First-principles data

We ran GGA-PBEsol on WB4 (tungsten tetraboride) (space group Immm, orthorhombic) (shear strain of +1.12% between the [100] and [010] directions) and found that its DOS within ~0.2 eV of E_F is 0.083 states/eV per atom, its ΔE vs. the undeformed cell is 1.003 meV/atom and its σ_shear is 3.392 GPa. We ran r²SCAN on CsAgCdSe2 (space group I-4m2, tetragonal) and found that its R at 589 nm is 20.98 %, its 589 nm refractive index is 2.668, its k (589 nm) is 0.225, its 193 nm refractive index is 2.120 and its k (193 nm) is 2.011. When C6H4F8N2O6 (space group P-1, triclinic) (+0.8% equibiaxial strain in (100)) is calculated with HSE06+D3, the unit cell dimension a is 5.012 Å, the unit-cell edge length b is 6.378 Å, the unit cell dimension c is 9.089 Å, the crystallographic density D_x is 2.061 g/cm³, the mean nearest-neighbor separation is 1.260 Å and the min. O–1NN distance is 1.199 Å. We ran r2SCAN+D3(BJ) on CuClI (space group P-1, triclinic) and found that its E_f is -0.54 eV per atom. We ran WC on Ga2AlP3 (space group Cm) (-1% biaxial strain in the (010) plane) and found that its harmonic mean of the directional hole effective masses is 0.327 m_e. When Ta8In (space group I4/mmm, tetragonal) is calculated with r²SCAN (remark: doubtful: the cell is unstable against strain in DFT), the second-order elastic constant C11 is 185.6 GPa, the second-order elastic constant C12 is 221.3 GPa, the second-order elastic constant C13 is 149.7 GPa, the second-order elastic constant C33 is 260.4 GPa and the second-order elastic constant C44 is 89.03 GPa. When TaCr3S8 (space group R-3m, rhombohedral) (parallel spin configuration) is calculated with GGA-PBEsol, the volume is 17.5 Å³ per atom. When Zr2CoAs2 (space group P63/mmc, hexagonal) is calculated with SevenNet-l3i5 (machine-learned potential), the volume is 17.7 Å³ per atom.